compound; system; method; density of states within about 0.2 eV of the Fermi energy [states/eV per atom]
Ni2AuCu8; (001)-oriented film, about 11 Å thick, orientation given in the ordered crystal's axes, with platinum in place of the outermost copper; OFR2; 0.626